| formula | space group | system | functional | remark | result |
|---|---|---|---|---|---|
| Ti3GeO8 | P-4m2 | Nb substituting for Ti (site 1 of 2), 1 in 12 | HSE06 | doubtful: the k-mesh, or the interpolation on it, may be too coarse | calculated widest band gap in the vicinity of the Fermi level 3.434 eV; total spin moment m$_s$ of the cell 0.000 μB; maximum site-projected spin moment 0.000 μB |
| thortveitite-type Mn$_2$P$_2$O$_7$ | - | Bi atom occupying a Mn lattice site (Bi$_{Mn}$), sublattice concentration 1/8 | HSE06 | not the ground state | calculated widest band gap in the vicinity of the Fermi level 1.879 eV; calculated gap between the highest occupied and lowest unoccupied levels 1.879 eV; total spin moment m$_s$ of the cell 36 μB; maximum site-projected spin moment 4.501 μB |